Relaxed structures from a DFT study of interstitial H near the interface of SiO2 on Si(111)

They can include metastable forms and reference structures, such as a clean host or a free molecule. Learned potentials proposed many of the starting structures, and made any amorphous part.

A periodic cell (H7O85Si182, charge +1), relaxed in r2SCAN:
274
Lattice="11.5491 0 0 0 13.3358 0 -0.2515 0.7446 30.4363" pbc="T T T"
Si 9.532 3.622 0.56
Si 7.62 0.191 0.654
Si 11.433 0.279 0.691
Si 1.945 3.446 0.737
Si 0.021 6.899 0.73
Si 3.745 6.926 0.736
Si 1.845 10.271 0.712
Si 5.598 10.332 0.682
Si 9.578 10.257 0.667
Si 3.773 0.382 0.78
Si 5.665 3.594 0.81
Si 7.603 6.851 0.838
Si 7.581 9.165 1.34
Si 7.638 2.457 1.386
Si 11.448 2.504 1.436
Si 1.843 12.514 1.43
Si 1.885 5.713 1.48
Si 9.598 5.806 1.474
Si 3.745 9.149 1.512
Si 11.483 9.135 1.482
Si 5.671 12.521 1.497
Si 9.543 12.464 1.484
Si 5.65 5.81 1.575
Si 3.812 2.495 1.745
Si 7.612 9.155 3.745
Si 7.641 2.467 3.778
Si 11.467 2.489 3.813
Si 1.868 5.769 3.844
Si 9.58 5.8 3.83
Si 11.473 9.138 3.834
Si 1.844 12.493 3.805
Si 9.548 12.473 3.834
Si 5.68 5.815 3.906
Si 3.77 9.147 3.858
Si 5.69 12.495 3.851
Si 3.788 2.483 4.035
Si 9.55 1.364 4.605
Si 7.637 4.692 4.592
Si 11.482 4.691 4.64
Si 1.846 8.01 4.605
Si 9.53 8.038 4.587
Si 5.708 8.053 4.623
Si 3.759 11.379 4.624
Si 7.617 11.358 4.597
Si 11.477 11.366 4.608
Si 1.821 1.358 4.652
Si 5.739 1.362 4.668
Si 3.773 4.714 4.721
Si 1.833 1.354 7.01
Si 5.729 1.358 7.012
Si 9.553 1.363 6.968
Si 3.78 4.707 7.048
Si 7.64 4.7 6.954
Si 11.484 4.696 6.989
Si 1.855 8.021 6.962
Si 5.712 8.046 6.98
Si 9.544 8.035 6.962
Si 3.772 11.374 6.985
Si 7.63 11.358 6.961
Si 11.475 11.366 6.966
Si 9.552 3.587 7.748
Si 1.843 10.244 7.744
Si 7.642 0.235 7.77
Si 11.456 0.24 7.784
Si 3.78 0.259 7.781
Si 1.847 3.582 7.784
Si 5.726 3.59 7.762
Si 3.782 6.936 7.774
Si 7.625 6.921 7.766
Si 11.475 6.925 7.754
Si 5.703 10.265 7.764
Si 9.553 10.255 7.76
Si 3.784 0.259 10.149
Si 1.854 3.584 10.13
Si 5.736 3.589 10.107
Si 9.558 3.589 10.097
Si -0.057 6.924 10.117
Si 3.787 6.925 10.122
Si 7.628 6.924 10.135
Si 1.845 10.241 10.098
Si 5.71 10.264 10.121
Si 9.559 10.262 10.129
Si 7.637 13.572 10.123
Si 11.457 13.574 10.144
Si -0.085 2.474 10.889
Si 3.803 2.508 10.888
Si 7.651 2.46 10.889
Si 1.868 5.806 10.912
Si 5.697 5.799 10.915
Si 9.565 5.813 10.881
Si -0.076 9.137 10.924
Si 3.776 9.149 10.879
Si 7.636 9.156 10.912
Si 1.845 12.454 10.884
Si 5.712 12.474 10.931
Si 9.531 12.471 10.964
Si -0.075 2.472 13.233
Si 3.82 2.533 13.234
Si 7.668 2.452 13.24
Si 9.589 5.798 13.231
Si 3.774 9.151 13.22
Si 1.842 12.439 13.231
Si 1.887 5.802 13.276
Si 5.687 5.782 13.279
Si -0.065 9.141 13.299
Si 7.635 9.176 13.277
Si 5.711 12.475 13.298
Si 9.509 12.483 13.34
Si 1.893 1.364 13.853
Si 5.717 1.391 14.012
Si -0.044 4.688 14.029
Si 7.658 4.685 13.954
Si 1.881 8.022 14.047
Si 5.704 8.03 13.952
Si 9.528 8.005 14.049
Si 3.774 11.351 14.038
Si 9.577 1.382 14.128
Si -0.111 11.373 14.069
Si 3.772 4.714 14.199
Si 7.595 11.354 14.201
Si 1.944 1.356 16.137
Si 5.709 1.375 16.348
Si 7.69 4.584 16.276
Si 5.647 8.087 16.273
Si -0.016 4.697 16.376
Si 1.917 8.049 16.4
Si 9.793 8.119 16.391
Si 3.745 11.345 16.388
Si -0.134 11.401 16.426
Si 9.608 1.403 16.523
Si 7.551 11.332 16.628
Si 3.777 4.725 16.654
Si 1.778 10.276 17.12
Si 0.085 13.648 17.083
Si 3.795 13.579 17.058
Si 1.817 3.45 17.178
Si 5.776 3.573 17.194
Si 7.141 6.615 17.221
Si 0.052 6.896 17.207
Si 7.607 13.645 17.188
Si 9.634 3.664 17.281
Si 3.841 7.043 17.343
H 8.592 7.426 17.261
Si 5.554 10.177 17.332
Si 9.533 10.245 17.336
H 3.763 13.624 18.537
O 1.639 10.293 18.747
O 0.551 13.791 18.664
O 7.391 0.541 18.805
O 1.508 3.004 18.751
O 6.112 3.738 18.812
O 6.691 6.347 18.768
O 9.735 3.894 18.915
O 4.093 7.447 18.943
O 5.216 9.849 18.929
O 9.557 9.917 18.961
Si 1.185 1.64 19.575
Si 0.127 6.836 19.557
Si 6.475 5.027 19.734
Si 4.503 8.725 19.898
H 1.138 5.837 19.967
O 10.181 6.301 20.015
O 7.962 11.657 20.028
O 0.555 8.305 20.144
Si 9.499 4.826 20.237
Si 1.584 9.573 20.186
Si 8.011 13.265 20.153
O 2.529 1.105 20.285
O 9.528 13.77 20.322
Si 8.885 10.374 20.371
O 7.898 4.865 20.473
O 3.107 9.19 20.567
O 0.093 1.918 20.723
O 5.23 5.204 20.748
O 7.963 9.231 21.033
O 5.51 8.473 21.157
O 1.081 10.678 21.235
Si 10.598 0.904 21.434
O 10.017 10.748 21.437
O 7.19 13.751 21.418
O 4.77 1.405 21.539
O 10.154 4.217 21.559
Si 3.172 1.48 21.713
Si -0.154 11.314 22.044
O 11.364 12.926 21.97
O 2.717 2.982 22.138
Si 6.7 9.153 22.054
Si 6.023 0.872 22.397
Si 5.127 5.453 22.352
O 9.924 1.801 22.608
O 1.34 6.902 22.62
O 6.31 10.628 22.598
O 6.584 6.065 22.674
O 3.884 6.417 22.764
Si 10.41 3.337 22.884
O 2.653 13.789 22.86
H 0.599 7.363 23.019
O 5.054 4.088 23.211
O 0.404 3.304 23.255
O 5.549 12.982 23.305
O 6.614 2.014 23.357
O 7.095 8.382 23.437
Si 1.97 3.377 23.532
Si 2.497 6.362 23.625
O -0.03 10.843 23.567
Si 6.029 11.567 23.886
Si 6.998 6.87 24.003
O 9.701 4.018 24.147
O 2.333 4.828 24.065
Si 5.997 3.229 24.202
Si 2.284 0.716 24.428
O 8.402 6.316 24.615
O 2.39 2.308 24.67
O 0.758 13.626 24.691
O 7.228 4.038 24.826
O 4.811 11.032 24.794
O 7.325 11.761 24.849
O 2.285 10.885 24.929
H 9.867 13.091 24.854
O 5.772 6.606 25.05
O 2.371 7.16 25.034
Si 0.704 10.59 24.976
Si 8.638 4.762 25.08
O 0.569 9.027 25.307
O 5.085 2.731 25.433
O 3.316 13.24 25.367
Si 3.538 11.649 25.581
Si 11.104 13.078 25.632
Si 1.461 7.948 26.113
O 0.011 11.568 26.06
Si 7.526 11.992 26.446
O 9.089 4.675 26.628
Si 5.715 6.257 26.64
O 7.489 13.561 26.828
O 8.93 11.317 26.896
O 10.915 13.989 26.94
Si 5.095 3.221 26.975
O 5.779 4.692 27.025
O 0.334 7.133 26.967
O 7.03 7.016 27.151
O 2.465 8.606 27.202
O 3.746 11.416 27.171
O 4.348 6.794 27.277
O 6.351 11.261 27.25
O 3.62 3.3 27.595
O 5.918 2.14 27.836
O 8.484 2.42 27.796
O 10.932 3.168 27.815
O 10.618 9.378 27.787
O 1.548 1.756 27.914
Si 9.416 3.721 27.898
Si 7.313 1.349 27.979
Si -0.052 1.665 28.042
Si 3.756 8.083 28.03
O 4.899 9.217 28.041
Si 5.012 10.826 27.999
O 9.457 7.055 28.1
Si 10.895 7.792 28.078
Si 9.296 10.28 28.082
O 8.053 9.243 28.235
Si 7.955 7.63 28.288
Si 2.67 2.616 28.695
O 9.206 4.443 29.337
O 11.066 1.078 29.485
O 0.008 7.622 29.535
O 3.365 7.679 29.532
O 9.459 11.106 29.458
O 5.063 11.36 29.514
O 7.374 14.031 29.453
O 3.496 1.557 29.615
O 1.967 3.795 29.58
O 7.256 7.225 29.671
H 1.609 10.97 29.656
H 5.246 4.364 29.766

A periodic cell (H7O85Si182, charge +1), relaxed in r2SCAN:
274
Lattice="11.5491 0 0 0 13.3358 0 -0.2515 0.7446 30.4363" pbc="T T T"
Si 9.527 3.619 0.55
Si 7.613 0.195 0.641
Si 11.432 0.28 0.683
Si 1.942 3.449 0.731
Si 0.018 6.899 0.73
Si 3.741 6.924 0.733
Si 1.841 10.272 0.704
Si 5.597 10.334 0.672
Si 9.577 10.259 0.658
Si 3.771 0.386 0.771
Si 5.66 3.595 0.806
Si 7.598 6.85 0.833
Si 7.579 9.166 1.331
Si 7.633 2.458 1.381
Si 11.444 2.505 1.428
Si 1.841 12.516 1.422
Si 1.882 5.713 1.481
Si 9.594 5.804 1.466
Si 11.48 9.136 1.477
Si 3.743 9.15 1.5
Si 5.667 12.522 1.489
Si 9.538 12.467 1.472
Si 5.646 5.811 1.574
Si 3.807 2.497 1.741
Si 7.607 9.157 3.737
Si 7.635 2.468 3.773
Si 11.461 2.491 3.807
Si 1.862 5.77 3.843
Si 9.574 5.8 3.824
Si 3.765 9.15 3.848
Si 11.468 9.14 3.828
Si 1.839 12.495 3.798
Si 5.684 12.496 3.845
Si 9.541 12.476 3.825
Si 5.675 5.817 3.904
Si 3.782 2.485 4.031
Si 1.814 1.36 4.647
Si 9.544 1.366 4.6
Si 7.631 4.693 4.588
Si 11.476 4.692 4.636
Si 1.841 8.013 4.599
Si 9.523 8.039 4.58
Si 5.702 8.056 4.617
Si 3.753 11.38 4.618
Si 7.611 11.361 4.592
Si 11.47 11.369 4.601
Si 5.733 1.363 4.663
Si 3.768 4.716 4.719
Si 1.825 1.356 7.005
Si 5.72 1.36 7.008
Si 9.545 1.366 6.964
Si 3.773 4.71 7.046
Si 7.632 4.702 6.95
Si 11.476 4.699 6.985
Si 1.848 8.025 6.956
Si 9.536 8.038 6.955
Si 5.705 8.051 6.976
Si 3.763 11.376 6.981
Si 7.622 11.36 6.957
Si 11.467 11.368 6.961
Si 9.544 3.589 7.746
Si 11.468 6.929 7.747
Si 1.833 10.246 7.742
Si 7.634 0.239 7.767
Si 11.448 0.242 7.78
Si 3.771 0.261 7.777
Si 1.838 3.585 7.781
Si 5.718 3.592 7.759
Si 3.775 6.94 7.77
Si 7.617 6.924 7.76
Si 5.694 10.269 7.763
Si 9.545 10.257 7.756
Si 3.773 0.261 10.145
Si 1.845 3.588 10.129
Si 5.727 3.592 10.105
Si 9.549 3.594 10.095
Si -0.065 6.931 10.108
Si 3.778 6.93 10.118
Si 7.62 6.929 10.128
Si 1.832 10.241 10.099
Si 5.7 10.268 10.122
Si 9.552 10.263 10.126
Si 7.628 13.576 10.121
Si 11.447 13.577 10.139
Si 3.794 2.51 10.884
Si 7.643 2.466 10.889
Si 11.455 2.477 10.886
Si 1.857 5.812 10.906
Si 5.689 5.803 10.908
Si 9.559 5.821 10.874
Si -0.088 9.138 10.933
Si 3.765 9.152 10.88
Si 7.627 9.159 10.909
Si 1.834 12.456 10.88
Si 5.702 12.48 10.93
Si 9.522 12.473 10.959
Si -0.086 2.477 13.23
Si 3.811 2.535 13.231
Si 7.661 2.46 13.242
Si 9.584 5.824 13.222
Si 3.761 9.153 13.223
Si 1.828 12.441 13.227
Si 1.871 5.812 13.27
Si 5.681 5.792 13.272
Si -0.088 9.136 13.31
Si 7.634 9.169 13.274
Si 5.702 12.481 13.298
Si 9.499 12.481 13.335
Si 1.882 1.365 13.849
Si 7.662 4.702 13.937
Si 5.71 1.399 14.016
Si -0.059 4.694 14.023
Si 5.695 8.039 13.951
Si 3.762 11.357 14.031
Si 9.568 1.38 14.121
Si 1.866 8.029 14.055
Si 9.517 8.013 14.094
Si 11.427 11.37 14.067
Si 3.759 4.721 14.177
Si 7.583 11.352 14.192
Si 1.923 1.337 16.133
Si 7.697 4.64 16.265
Si 5.668 8.047 16.278
Si 5.708 1.402 16.358
Si -0.025 4.702 16.373
Si 1.884 8.04 16.413
Si 3.729 11.345 16.381
Si 11.375 11.363 16.425
Si 9.598 1.393 16.516
Si 9.533 7.977 16.49
Si 3.747 4.727 16.628
Si 7.538 11.33 16.619
Si 7.509 6.83 17.023
Si 3.792 13.584 17.048
Si 5.776 3.64 17.12
Si 1.758 10.275 17.114
Si 0.064 13.616 17.08
Si 1.797 3.436 17.168
Si -0.027 6.912 17.18
Si 7.596 13.642 17.183
Si 9.623 3.657 17.254
Si 3.839 7.033 17.324
Si 5.543 10.162 17.297
Si 9.49 10.178 17.311
H 3.757 13.62 18.528
O 1.494 2.992 18.745
O 6.151 3.908 18.735
O 1.634 10.303 18.747
O 0.54 13.774 18.66
O 7.392 0.529 18.807
O 6.977 6.52 18.838
O 9.72 3.88 18.901
O 4.149 7.412 18.935
O 5.217 9.837 18.911
O 9.551 9.92 18.958
H 7.218 7.25 19.44
Si 0.127 6.824 19.514
Si 1.184 1.622 19.564
Si 6.543 5.063 19.756
H 1.139 5.825 19.927
Si 4.495 8.72 19.873
O 10.186 6.286 20.019
O 0.554 8.286 20.124
O 7.958 11.651 20.062
Si 9.544 4.798 20.23
Si 1.574 9.559 20.171
Si 8.013 13.261 20.156
O 2.536 1.096 20.269
O 9.53 13.767 20.326
Si 8.885 10.365 20.365
O 7.936 4.86 20.512
O 3.101 9.166 20.546
O 0.11 1.891 20.734
O 5.283 5.311 20.717
O 7.945 9.193 20.985
O 5.522 8.453 21.126
O 1.072 10.643 21.243
Si 10.607 0.883 21.439
O 7.197 13.764 21.419
O 4.772 1.401 21.534
O 10.198 4.181 21.543
O 10.004 10.7 21.457
Si 3.171 1.467 21.7
Si 6.697 9.155 22.04
Si -0.164 11.28 22.049
O 11.352 12.891 21.966
O 2.719 2.967 22.131
Si 5.15 5.496 22.34
Si 6.024 0.871 22.396
O 9.951 1.784 22.623
O 1.346 6.855 22.61
O 6.313 10.632 22.568
O 6.608 6.1 22.667
O 3.898 6.437 22.76
O 2.653 13.772 22.843
Si 10.432 3.322 22.888
H 0.593 7.307 22.998
O 5.089 4.099 23.137
O 0.42 3.316 23.283
O 5.553 12.976 23.299
O 6.61 2.011 23.361
O 7.102 8.403 23.432
Si 1.991 3.364 23.534
Si 2.509 6.348 23.624
O -0.038 10.824 23.576
Si 6.033 11.559 23.871
Si 7.015 6.891 24.009
O 9.697 4.025 24.123
O 2.389 4.81 24.063
Si 5.999 3.25 24.174
Si 2.291 0.695 24.414
O 8.419 6.331 24.611
O 2.406 2.286 24.663
O 0.764 13.611 24.678
O 7.227 4.062 24.797
O 4.815 11.011 24.769
O 7.33 11.745 24.834
O 2.289 10.863 24.916
H 9.875 13.073 24.855
O 5.783 6.613 25.042
O 2.366 7.148 25.027
Si 0.706 10.575 24.979
Si 8.644 4.77 25.066
O 0.567 9.014 25.312
O 3.325 13.218 25.347
O 5.062 2.787 25.397
Si 3.545 11.627 25.565
Si 11.114 13.067 25.629
Si 1.461 7.934 26.114
O 0.026 11.561 26.064
Si 7.532 11.975 26.433
O 9.09 4.672 26.613
Si 5.725 6.261 26.636
O 7.494 13.544 26.817
O 8.936 11.301 26.882
O 10.928 13.988 26.93
Si 5.093 3.235 26.954
O 5.797 4.697 27.02
O 0.336 7.119 26.969
O 7.038 7.027 27.14
O 2.469 8.595 27.196
O 6.355 11.24 27.231
O 3.754 11.398 27.153
O 4.353 6.79 27.267
O 3.624 3.314 27.587
O 5.914 2.127 27.782
O 8.479 2.415 27.768
O 10.928 3.166 27.802
O 10.622 9.369 27.784
O 1.554 1.767 27.903
Si 9.411 3.715 27.885
Si 7.309 1.343 27.956
Si -0.046 1.667 28.033
Si 3.758 8.073 28.029
O 4.901 9.207 28.043
Si 5.018 10.815 27.991
O 9.458 7.048 28.101
Si 10.897 7.783 28.079
Si 9.304 10.275 28.079
O 8.06 9.24 28.241
Si 7.958 7.628 28.289
Si 2.674 2.627 28.688
O 9.196 4.432 29.325
O 9.466 11.111 29.448
O 7.359 14.043 29.438
O 11.071 1.08 29.475
O 0.012 7.616 29.534
O 3.365 7.663 29.527
O 5.072 11.362 29.499
O 3.5 1.567 29.606
O 1.968 3.804 29.572
H 1.603 10.972 29.647
O 7.249 7.219 29.664
H 5.241 4.366 29.761

A periodic cell (H7O85Si182, charge -1), relaxed in r2SCAN:
274
Lattice="11.5491 0 0 0 13.3358 0 -0.2515 0.7446 30.4363" pbc="T T T"
Si 9.541 3.624 0.534
Si 7.601 0.193 0.633
Si 11.417 0.274 0.686
Si 1.953 3.44 0.702
Si 0.021 6.892 0.718
Si 3.743 6.943 0.741
Si 9.571 10.246 0.662
Si 1.851 10.269 0.719
Si 5.593 10.315 0.714
Si 3.77 0.379 0.76
Si 5.67 3.599 0.793
Si 7.612 6.845 0.846
Si 7.644 2.461 1.367
Si 11.455 2.505 1.417
Si 7.582 9.157 1.357
Si 1.837 12.518 1.421
Si 1.89 5.708 1.466
Si 9.606 5.8 1.478
Si 11.485 9.131 1.475
Si 5.664 12.517 1.496
Si 9.527 12.46 1.471
Si 5.65 5.814 1.57
Si 3.74 9.15 1.552
Si 3.816 2.495 1.723
Si 7.652 2.479 3.762
Si 11.477 2.5 3.798
Si 1.875 5.775 3.835
Si 9.591 5.806 3.833
Si 11.48 9.144 3.829
Si 7.619 9.159 3.757
Si 1.849 12.503 3.799
Si 9.547 12.482 3.825
Si 5.686 5.824 3.903
Si 3.773 9.156 3.887
Si 5.693 12.505 3.85
Si 3.796 2.493 4.016
Si 1.83 1.371 4.644
Si 9.56 1.377 4.597
Si 7.645 4.702 4.592
Si 11.494 4.697 4.642
Si 1.848 8.015 4.613
Si 9.54 8.045 4.594
Si 5.715 8.059 4.637
Si 3.763 11.394 4.634
Si 7.621 11.368 4.601
Si 11.48 11.377 4.602
Si 5.75 1.378 4.655
Si 3.78 4.722 4.719
Si 1.848 1.375 7.003
Si 5.746 1.382 6.999
Si 9.568 1.386 6.962
Si -0.049 4.711 6.992
Si 3.793 4.723 7.048
Si 7.654 4.718 6.956
Si 1.864 8.035 6.968
Si 5.727 8.062 6.993
Si 9.559 8.05 6.968
Si 3.784 11.393 6.994
Si 7.643 11.375 6.964
Si 11.487 11.384 6.963
Si 3.8 0.285 7.773
Si 7.658 0.258 7.764
Si 11.472 0.262 7.78
Si 1.862 3.599 7.794
Si 5.741 3.61 7.767
Si 9.566 3.608 7.76
Si -0.06 6.939 7.763
Si 7.642 6.937 7.778
Si 3.795 6.953 7.782
Si 1.853 10.261 7.751
Si 5.717 10.285 7.776
Si 9.568 10.273 7.766
Si -0.07 0.269 10.139
Si 3.815 0.295 10.135
Si 7.66 0.267 10.115
Si 1.875 3.61 10.144
Si 5.758 3.618 10.113
Si 9.577 3.626 10.115
Si -0.037 6.947 10.122
Si 7.651 6.949 10.147
Si 3.806 6.951 10.13
Si 1.858 10.262 10.106
Si 5.734 10.289 10.135
Si 9.582 10.284 10.134
Si -0.068 2.502 10.903
Si 3.828 2.537 10.901
Si 7.672 2.486 10.899
Si 1.889 5.833 10.927
Si 5.717 5.827 10.927
Si 9.591 5.852 10.914
Si -0.061 9.154 10.945
Si 3.794 9.177 10.888
Si 7.662 9.18 10.928
Si 1.88 12.491 10.859
Si 5.737 12.51 10.931
Si 9.553 12.501 10.957
Si 3.801 9.181 13.229
Si 1.895 12.487 13.195
Si -0.059 2.51 13.25
Si 7.696 2.49 13.25
Si 3.852 2.571 13.251
Si 1.912 5.838 13.292
Si 5.717 5.823 13.291
Si 9.617 5.88 13.27
Si -0.064 9.152 13.32
Si 7.682 9.19 13.292
Si 5.752 12.517 13.296
Si 9.54 12.513 13.328
Si 1.919 1.404 13.851
Si 5.75 1.43 14.042
Si -0.023 4.729 14.048
Si 7.698 4.728 13.951
Si 5.734 8.073 13.966
Si -0.048 11.411 13.988
Si 3.814 11.393 14.024
Si 9.595 1.405 14.145
Si 1.903 8.061 14.064
Si 3.8 4.752 14.218
Si 9.551 8.063 14.198
Si 7.627 11.38 14.188
Si 1.958 1.385 16.136
Si 7.727 4.713 16.263
Si 5.736 8.074 16.283
Si -0.071 11.419 16.308
Si 5.751 1.447 16.39
Si 0.011 4.747 16.399
Si 1.923 8.068 16.419
Si 3.805 11.379 16.372
Si 9.611 1.423 16.549
Si 9.523 8.059 16.622
Si 7.616 11.347 16.598
Si 3.798 4.76 16.68
Si 0.094 13.642 17.041
Si 3.826 13.621 17.041
Si 1.827 10.318 17.078
Si 1.829 3.468 17.199
Si 5.844 3.678 17.178
Si 9.638 3.708 17.243
Si 7.509 6.851 17.185
Si -0.007 6.969 17.187
Si 7.612 13.633 17.213
Si 3.895 7.087 17.333
Si 5.621 10.191 17.289
Si 9.651 10.344 17.311
H 3.763 13.656 18.521
O 0.554 13.752 18.627
O 6.943 6.498 18.719
O 1.726 10.357 18.704
O 1.503 2.965 18.759
O 6.212 3.897 18.783
O 7.359 13.75 18.834
O 9.741 3.958 18.878
O 4.183 7.479 18.93
O 5.268 9.892 18.888
O 9.996 10.609 18.869
H 8.518 8.981 19.337
Si 0.222 6.87 19.514
Si 1.15 1.592 19.566
Si 6.605 5.21 19.668
H 1.269 5.891 19.89
Si 4.586 8.772 19.878
O 7.917 11.479 20.039
O 10.312 6.31 20.056
O 0.652 8.34 20.099
Si 1.658 9.63 20.14
Si 9.562 4.869 20.218
Si 8.919 10.149 20.218
Si 7.96 13.066 20.172
O 2.477 1.051 20.31
O 9.43 13.706 20.38
O 7.97 4.967 20.498
O 3.179 9.235 20.526
O 0.034 1.845 20.697
O 5.333 5.396 20.665
O 5.578 8.528 21.146
O 1.181 10.721 21.215
O 10.112 10.563 21.308
Si 10.542 0.839 21.436
O 7.094 13.547 21.433
O 4.726 1.332 21.549
O 10.196 4.173 21.509
O 8.069 9.358 21.489
Si 3.133 1.421 21.729
Si -0.165 11.233 21.95
O 11.298 12.858 21.972
O 2.696 2.929 22.154
Si 6.666 9.229 22.178
Si 5.177 5.535 22.27
Si 5.999 0.825 22.398
O 9.939 1.784 22.628
O 1.338 6.828 22.59
O 6.604 6.144 22.701
O 3.9 6.441 22.728
O 6.078 10.669 22.661
Si 10.405 3.333 22.856
O 2.618 13.753 22.903
H 0.597 7.32 22.95
O 5.103 4.121 23.057
O 6.631 2.038 23.254
O 0.39 3.352 23.281
Si 1.959 3.369 23.535
O -0.009 10.78 23.499
O 5.505 13.067 23.463
Si 2.519 6.343 23.589
O 6.857 8.462 23.635
O 2.402 4.807 24.05
Si 5.937 11.6 23.952
Si 5.996 3.255 24.085
O 9.661 4.07 24.078
Si 6.918 6.92 24.07
Si 2.213 0.709 24.451
O 2.327 2.3 24.693
O 8.335 6.357 24.668
O 0.678 13.631 24.685
O 7.204 4.037 24.794
Si 0.659 10.56 24.927
O 4.758 11.089 24.924
O 7.279 11.722 24.875
H 9.781 13.098 24.85
Si 8.605 4.785 25.039
O 2.367 7.144 25.002
O 2.238 10.876 24.994
O 5.696 6.527 25.093
O 5.039 2.775 25.304
O 0.543 8.998 25.294
O 3.199 13.256 25.458
Si 11.029 13.049 25.605
Si 3.456 11.671 25.666
O -0.08 11.528 25.996
Si 1.454 7.927 26.08
Si 7.508 11.974 26.453
O 9.076 4.655 26.587
Si 5.672 6.188 26.673
O 7.552 13.549 26.818
Si 5.046 3.164 26.873
O 8.902 11.277 26.895
O 5.739 4.621 27.044
O 0.336 7.109 26.955
O 10.871 13.923 26.951
O 6.994 6.94 27.184
O 2.46 8.579 27.175
O 6.325 11.321 27.316
O 3.683 11.434 27.258
O 4.326 6.738 27.353
O 3.572 3.224 27.512
O 5.851 2.039 27.7
O 8.401 2.458 27.825
O 10.887 3.118 27.778
O 10.604 9.353 27.787
Si 7.274 1.334 27.944
O 1.504 1.711 27.931
Si 9.388 3.719 27.869
Si -0.098 1.619 28.03
Si 3.747 8.08 28.018
O 4.898 9.208 27.972
Si 4.981 10.822 28.015
O 9.449 7.028 28.07
Si 10.888 7.765 28.057
Si 9.273 10.242 28.072
O 8.031 9.202 28.207
Si 7.945 7.589 28.277
Si 2.65 2.583 28.659
O 9.23 4.458 29.312
O 7.304 14.04 29.433
O 11.014 1.061 29.484
O 1.979 3.786 29.543
O -0.008 7.593 29.52
O 3.352 7.759 29.541
O 9.43 11.067 29.452
O 3.493 1.547 29.593
O 5.027 11.29 29.551
H 5.255 4.368 29.747
O 7.278 7.207 29.683
H 1.637 10.958 29.663
